We ran SevenNet-0 (machine-learned potential) on tetragonal MgSrBa2O (space group P4/mmm) (remark: doubtful: the cell and its end members may not have kept one structure) and found that its ΔE_mix vs. Pm-3m Ba3MgO and Pm-3m Sr3MgO is -3.711 meV/atom.